Simulation summary

[HSE06] aluminium nitride (AlN), complex formed by a Be atom occupying an Al lattice site and a Sc atom occupying an Al lattice site, charge 0, spin 1/2, about C1 symmetry, nucleus: N with 3 Al at 1.88 to 1.89 Å, with the most spin: smallest-magnitude principal value of the ¹⁴N hyperfine tensor = -12.8 MHz, ¹⁴N A-tensor eigenvalue of intermediate magnitude = -12.8 MHz, A(¹⁴N) principal value (largest in magnitude) = 93.9 MHz, core spin-polarisation contribution to the ¹⁴N Fermi contact term = -35.3 MHz
[r2SCAN on HSE06 geometries] ferroelectric orthorhombic hafnium(IV) oxide, complex formed by an Al atom occupying a Hf lattice site and a Ta atom occupying a Hf lattice site, charge -1, spin 1/2, about C1 symmetry, nucleus: O with 1 Al at 2.04 Å, 2 Hf at 2.15 to 2.28 Å and 1 Ta at 2.26 Å, 2.26 Å from the atom with the most spin (remark: the electron may be partly the host's own): ¹⁷O quadrupolar coupling constant C_Q = -1.23 MHz, N↑ − N↓ in the atom's Voronoi cell = 0.037 electrons
[ωB97M-V/C-PCM//B3LYP-D4] the aqueous cleavage of the Ge-O bond of Ge(OH)-OGeOH (a cluster model of GeO) by water, 3 further explicit waters, in pure water, associative path (remark: this method missed its lab check; the change with temperature is unreliable): log10 of the per-bond transition state theory rate in s⁻¹ at 80 °C in pure H2O = 6.6, log10 of the per-bond transition state theory rate in s⁻¹ at 160 °C in pure H2O = 6.3
[ωB97X-D3(BJ)] gaseous AlCl2(iPr-amd)⁺, doublet, cation of: dichloro(N,N'-diisopropylacetamidinato)aluminium: ZPE correction = 6.779 eV
[r2SCAN+rVV10//rev-vdW-DF2] surface reaction SiI3N(CH3)2* → N(CH3)2* + SiI3* on the Si termination of HfSi(210) indexed with b < c < a (remark: the same calculation in rev-vdW-DF2 missed its lab check; it probably has a faster way to split; only an estimate, as no saddle converged): transition-state energy referenced to the vapour-phase reactant = -2.17 eV
[DD-PBE0] fluorine interstitial defect in a-In-Ga-O, In/Ga = 1/2, site-averaged (remark: a learned potential made the glass; not checked against measurements; a lower hop is often missed; one hop doesn't show how mobile it is): minimum single-hop activation energy for F migration, q = -1 = 1.10 eV
[ωB97M-V//ωB97X-D3(BJ)] gas-phase dissociative electron attachment e⁻ + Hf(OMe)4(py) → Hf(OMe)3(py)⁻ (rearranged) + OCH3, py: pyridine (remark: not checked against measurements): thermodynamic threshold (T = 0 K) = 3.46 eV
[HSE06+D3(BJ)] O vacancy near the interface of an amorphous Al2O3 layer on a MoS2 monolayer, d = 2.1 Å from interface 1 into a-Al2O3, local coordination 3 × Al (remark: one site in one model): total spin magnetisation in charge state +2 = 0.00 μ_B, R_min(Al-Al) across the vacancy (charge +2) = 4.26 Å
[RPBE on rescaled r2SCAN geometries] VSi2 [P6222], C trapped at a vacancy of Si, C next to 5 Si and 5 V, including the vacancy's formation, C taken from CH4 with release of H2, removed Si referred to the pure element (remark: not checked against measurements): E_sol (no ZPE) = 4.56 eV, energy of solution corrected for zero-point vibrations using r2SCAN frequencies = 3.96 eV
[PBEsol] nonpolar Pbcn phase of Hf0.5Zr0.5O2 with 3.12% cation-site Sc and 1.56% anion-site H substitution, fully relaxed, single Zr16Hf15ScO63H SQS (remark: not checked against measurements): short lattice constant of the pseudocubic cell = 4.949 Å, intermediate pseudocubic lattice constant = 5.196 Å, max(a_pc, b_pc, c_pc) = 5.685 Å
[r²SCAN] copper (Cu) [Fm-3m], Ru-Ti complex formed by replacing two Cu atoms with one Ru and one Ti, separated by 2.34 Å, their lattice sites by 2.53 Å, 4 host atoms adjacent to both, 108-site supercell (remark: this method missed its lab check on indium's pairs in Cu and Ag; the interaction reaches far, so further shells and periodic images may matter): binding energy (positive for attraction) = 0.808 eV
[HISS] nitrogen on the oxygen site near the interface of SiO2 on polar-face Al0.25Ga0.75N, 5.5 Å into the amorphous SiO2 from interface 2, the N face, (000-1), of Al0.25Ga0.75N against SiO2, at a site bonded to 2 Si, Fermi level at the VBM of Al0.25Ga0.75N, against N2 molecules and O2 molecules (remark: one site in one model; not converged with the cell's size; not checked against measurements): E_f (q = +2) = 1.06 eV